Calculated properties

## Pd8Nb3Ta (space group Immm)
r2SCAN results
volume: 16 Å³/atom

## BiFeO4 (space group Cmmm)
r2SCAN results
density of states within about 0.4 eV of the Fermi level: 0.123 states/eV per atom
spin polarisation near the Fermi level: 64.48 %
largest spin moment on one atom: 4.053 μB

## Au3Y2La3, film with its surfaces parallel to the (001) planes, ≈11-Å-thick layer with the outermost Y substituted by Gd, indices in the ordered crystal's lattice basis
PBEsol results
net moment: 1.9 μB/atom

## PdRh2La2 (space group P4/mbm), (100) face, 11.0 Å slab
r2SCAN-L results
density of states within about 0.2 eV of the Fermi level: 0.402 states/eV per atom

## Sn3ZrS7Te (space group P3m1), neutral S vacancy (V_S) (site 3 of 7), calculated in a cell of 36 atoms
HSEsol results
density of states within about 0.4 eV of the Fermi level: 0.145 states/eV per atom

## sodium gallate (space group I-42d), (110) face, 3.7 Å slab
r2SCAN results
surface energy: 0.8 J/m2

## CeBaN2 (space group P6_3/mmc), (11-20) face, 9.1 Å slab
HISS results
ionization energy: 2.2 eV

## zinc-blende ZnPo, (110) face, 6.7 Å slab
HISS results
electron affinity: 3.5 eV

## SnMgO2 (space group Ama2), N substituting for O (N_O) (next to 1 Mg and 3 Sn), 1 in every 16 substituted
revTPSS results
net spin moment of the cell: 1 μB
largest spin moment on one atom: 0.196 μB

## LaYAgZn (space group F-43m), (110) surface, 10.3 Å film
HSE06 results
calculated band gap: 0.0 eV

## VSn3S8 (space group R-3m)
LDA results
density of states within about 0.4 eV of the Fermi level: 0.455 states/eV per atom
spin polarisation near the Fermi level: 52.83 %
largest spin moment on one atom: 1.105 μB

## ZrHfSe4 (space group Pc)
rev-vdW-DF2 results
remark: doubtful: it includes the strain energy of another functional's geometry
energy of mixing from ZrSe2 and HfSe2 in the Pca21 structure: 0.141 meV/atom

## AlGa2In2N5 (space group C2)
HSE06 results
calculated smallest direct gap: 2.158 eV

## Si4Sn3Ge (space group P-43m)
r2SCAN results
density of states within about 0.4 eV of the Fermi level: 0.023 states/eV per atom

## In5Co2Zr2Hf2 (space group P2/m), neutral Co-on-Zr antisite (Co_Zr), calculated in a cell of 33 atoms
r2SCAN results
remark: doubtful
largest shift of a host atom: 0.184 Å

## La3Pt2Zn4 (space group C2/m), neutral O interstitial, 27-atom cell, from the pure elements
N12 results
remark: doubtful: it includes the strain energy of another functional's geometry
defect formation energy: -4.0 eV

## Cu2AgAu (space group Pmmm)
PET-OMat-S (machine-learned potential) results
volume: 15 Å³/atom

## GaCuSrN (space group P4/nmm)
PET-OMat-S (machine-learned potential) results
volume: 18 Å³/atom

## Ba2MgAu6Si (space group R-3m), (11-20) surface, 6.7 Å film
PBEsol results
calculated band gap: 0.0 eV

## Mg2BN2Br (space group C2/c)
r2SCAN results
volume: 15 Å³/atom

## TiS2, Ta substituting for Ti in a sheet, 6.25% Ta
r2SCAN results
density of states within about 0.4 eV of the Fermi level: 0.307 states/eV per atom

## Ga3ZnHf3 (space group C2/m)
r2SCAN results
volume: 18 Å³/atom

## AlCuPt2 (space group P4/mmm), Ga substituting for Cu (Ga_Cu), 1 in every 8 substituted
PBEsol results
density of states within about 0.4 eV of the Fermi level: 0.218 states/eV per atom

## AlGa3La3 (space group P-1), neutral La vacancy (V_La) (next to 2 Al, 6 Ga and 4 La), 28-atom simulation cell, with respect to the elemental phases
HSE06 results
remark: doubtful: it includes the strain energy of another functional's geometry
defect formation energy: 2.8 eV

## Zn6Rh3Ta2Hf (space group Cmm2)
r2SCAN results
bulk modulus: 150 GPa

## AgC2N2H4S (space group P-1), Cd substituting for Ag, 1 in 6
WC results
remark: doubtful: it includes the strain energy of another functional's geometry
substitution energy: 0.8 eV

## GeCu2O4 (space group C2/c), Fe substituting for Cu, 1 in 8
r2SCAN+rVV10 results
remark: doubtful: it includes the strain energy of another functional's geometry
substitution energy: -1.3 eV

## Ta2GaC MAX phase (space group P63/mmc), Bi substituting for Ta, 1 in 16
optB88-vdW results
density of states within about 0.4 eV of the Fermi level: 0.373 states/eV per atom

## TaZrK2O6 (space group Fm-3m), neutral N in an interstitial position (N_i), 30-atom simulation cell, with respect to the elemental phases
r2SCAN results
remark: doubtful
defect formation energy: 0.4 eV

## Sn2AuPdLa (space group P4/nmm)
r2SCAN results
lattice constant a: 4.662 Å
lattice constant c: 10.79 Å
density: 9.626 g/cm³
mean distance to the nearest neighbour: 2.821 Å
shortest distance between two atoms: 2.587 Å

## Ag2F5 (space group C2/c)
rev-vdW-DF2 results
remark: doubtful: it includes the strain energy of another functional's geometry
energy of formation: -1.1 eV/atom

## Cu2AgPSe4 (space group I-42m), (100) face, 8.6 Å slab
N12-SX results
ionization energy: 5.6 eV